Simulation summary

According to PBE+D3(BJ), PbSiI₆ in C2 has a harmonic mean of the directional hole effective masses of 0.846 m_e.
At the PBEsol+D3(BJ) level, ordered SnS₁.₇₅Se₀.₂₅ in P3m1 shows a harmonic mean of the directional hole effective masses of 0.559 m_e.
At the DFT (LDA) level, Cs₂Ga₂Br₃F₃ in R3m (remark: doubtful) shows a harmonic mean of the directional hole effective masses of 0.808 m_e.
At the GFN1-xTB (tight binding) level, PbSi4C5 in I-4m2 (remark: doubtful) shows a harmonic mean of the directional hole effective masses of 0.963 m_e.
According to SCAN, InScGaAlSe₆ in R3 (remark: doubtful) has a harmonic mean of the directional hole effective masses of 0.711 m_e.
At the MS2 level, LuAgNF in R3m shows a harmonic mean of the directional hole effective masses of 2.961 m_e.
According to SCAN, ScGaN2 in P3m1 has a harmonic mean of the directional hole effective masses of 2.602 m_e.
According to DFT (PBE), MgSbF5 in P21/c (-0.8% biaxial strain in the (010) plane) has a harmonic mean of the directional hole effective masses of 3.506 m_e, a strain energy E_s of 0.706 meV per atom and an average in-plane stress (tensile positive) of -0.537 GPa.
According to rev-vdW-DF2, ordered GeS₀.₂₅Se₀.₇₅ in P2₁ has a harmonic mean of the directional hole effective masses of 0.427 m_e.
According to mBJ, Na₂Ba₂H₃F₃ in P-4m2 (at 6 GPa) (remark: doubtful) has a harmonic mean of the directional hole effective masses of 2.551 m_e.
According to DFT (PBEsol), ordered Mg₀.₅Zn₀.₅O in Cm has a harmonic mean of the directional hole effective masses of 0.822 m_e.
According to DFT (r2SCAN), Sc4GaN5 in Immm (on the lattice of Sc4InN5) has a harmonic mean of the directional hole effective masses of 0.416 m_e, an isotropic shear modulus μ (Hill approximation) of 118.5 GPa, an aggregate Young's modulus Y (VRH) of 288.4 GPa, a Poisson's ratio (Voigt–Reuss–Hill average) of 0.216 and a polycrystalline longitudinal sound velocity of 8.473 km s⁻¹.
According to DFT (PBE), 10H-zinc sulfide in P6₃mc has a harmonic mean of the directional hole effective masses of 0.397 m_e. In the lab, ZnS (phase not stated) shows a hole mass of 0.58 m_e.
At the DFT (PBE) level, Tl₃BiF₆ in Fm-3m (at 0.5 GPa) shows a harmonic mean of the directional hole effective masses of 0.391 m_e.
According to DFT (r2SCAN), ordered Hf₀.₅Zr₀.₅O₂ in R-3m has a harmonic mean of the directional hole effective masses of 0.710 m_e.
According to DFT (PBEsol), Ba₂YInSe₅ in Cmc2₁ ((001) plane strained biaxially by -0.5%) has a harmonic mean of the directional hole effective masses of 0.432 m_e, a strain energy E_s of 0.310 meV per atom and an average in-plane stress (tensile positive) of -0.315 GPa.
At the DFT (PBEsol) level, lonsdaleite (C) in P63/mmc (at 4 GPa) shows a harmonic mean of the directional hole effective masses of 0.453 m_e. Measurements on C (diamond, Fd-3m) find a hole mass of 1.1 m_e (single crystal, 1e+16 carriers per cm³, 300 K, type IIb, p-type, optical).
According to rev-vdW-DF2, 3R-molybdenum ditelluride in R3m (remark: doubtful) has a harmonic mean of the directional hole effective masses of 1.358 m_e.
According to DFT (PBE), Pb₂Si₃C₅ in P3m1 (remark: doubtful: the gap is so narrow that the bands may be inverted) has a harmonic mean of the directional hole effective masses of 0.244 m_e.
At the DFT (LDA) level, Te2MoO9 in Cmmm (remark: doubtful: the gap is so narrow that the bands may be inverted) shows a harmonic mean of the directional hole effective masses of 1.586 m_e.
According to DFT (r2SCAN), Sr₂TiHfO₆ in Amm2 (remark: doubtful) has a harmonic mean of the directional hole effective masses of 1.354 m_e.
At the mBJ level, Na₂AlInSi₄O₁₂ in C2 shows a harmonic mean of the directional hole effective masses of 3.362 m_e.
At the DFT (LDA) level, Ga₃B₂N₅ in I-4m2 (shear strain of +3% between the [001] and [110] directions) shows a harmonic mean of the directional hole effective masses of 0.517 m_e.
At the optB88-vdW level, h-boron nitride in P6₃/mmc ((0001) plane strained biaxially by -2%) (remark: doubtful) shows a harmonic mean of the directional hole effective masses of 1.097 m_e.
According to DFT (PBEsol), LaYAl₂O₆ in I-42m (ε_[100] = +0.8%, uniaxial) has a harmonic mean of the directional hole effective masses of 1.089 m_e, a strain energy E_s of 0.642 meV per atom and a uniaxial stress (tension positive) of 2.381 GPa.
At the TPSS level, BeSO4 in I-4 (remark: doubtful) shows a harmonic mean of the directional hole effective masses of 6.964 m_e.
According to DFT (PBE), Hf3Ge3N8 in R3 has a harmonic mean of the directional hole effective masses of 1.458 m_e.
According to DFT (LDA), HAlO₂ in Pmn2₁ (remark: doubtful) has a harmonic mean of the directional hole effective masses of 1.138 m_e.
At the DFT (PBEsol) level, Zr₃Si₃N₈ in R-3m (ε_[11-20] = +1.5%, uniaxial) (remark: doubtful) shows a harmonic mean of the directional hole effective masses of 0.612 m_e.
According to GLLB-SC, Sn3PtS8 in R-3m has a harmonic mean of the directional hole effective masses of 1.466 m_e.
At the DFT (r2SCAN) level, Mg₂ZnO₃ in P-3m1 shows a harmonic mean of the directional hole effective masses of 1.110 m_e.
According to optB88-vdW, rutile-type zinc fluoride (ε_[100] = +0.8%, uniaxial) (remark: doubtful) has a harmonic mean of the directional hole effective masses of 3.025 m_e.